First-principles data

| Crystal | Case | Theory | Remark | Result |
|---|---|---|---|---|
| unsupported (101) nanosheet comprising 8 cationic layers of orthorhombic Pca21-Hf0.5Zr0.5O2 | P ∥ c, alt. Hf/Zr planes, F⁻ ads. on (+) face, H⁺ ads. on (−) face, 1 each per 37 Å² | LDA on r²SCAN+rVV10 geometries | not checked against measurements; the bare film is only metastable | E_ads per charge pair put on the faces of the bare film by taking up HF (negative if favourable) -3.579 eV |
| gas-phase dissociation MgPhCl → MgCl + Ph | - | r²SCAN-D4//ωB97X-D3(BJ) | not checked against measurements | BDE at 0 K 2.77 eV |
| c-BN | B-site C neighboring B-site Mg, charge -2, atom: Mg with 4 N at 1.81 to 1.85 Å, part of the defect | DFT (r2SCAN) | - | net Bader charge on Mg in the ground state 1.55 e |
| bare Ir(111) | ordered monolayer of the sulfonic acid C18H38O3S (R-SO3H → RSO3* + ½ H2, R = octadecyl), 4.49 molecules per nm², 2 per cell | BEEF-vdW on rev-vdW-DF2 geometries | not checked against measurements | substrate workfunction (WF) before SAM deposition 5.72 eV |